Simulation summary

r2SCAN+U gives rhombohedral Gd2MgMnO6 (space group R-3) an average volume per atom of 11.0 A^3/atom.

r2SCANh gives cubic NaBeP (space group P213) a magnetization M of 0.00 μB/atom.

r2SCAN+U predicts that Y2Mn7O10 (space group C2/m) has an average volume per atom of 12.5 A^3/atom.

r2SCAN+rVV10 predicts that hexagonal MgMn4Te5 (space group P63/mmc) has a density ρ of 5.97 g cm⁻³ and an atomization energy per atom of 3.45 eV per atom.